r2SCAN meta-GGA gives Al2Hf5N3 (space group R-3m) (uniaxial [11-20] strain of +0.5%) a cell volume per atom of 14.8 Å^3/atom.
PET-OMat-S (machine-learned potential) predicts that MnCrVGe (space group F-43m) has a ΔEf of -0.20 eV per atom.
DFT (PBEsol) gives Nb2C3 (space group Cmcm) a calculated E_gap of 0.00 eV.
optB88-vdW predicts that LuScO3 (space group R3c) (remark: doubtful) has an effective mass of electrons of 2.09 m0.